## GeSiO4 (Cmmm)
rigid-ion Morse (force field) results
energy relative to the P-421m ordering: -0.585 meV atom⁻¹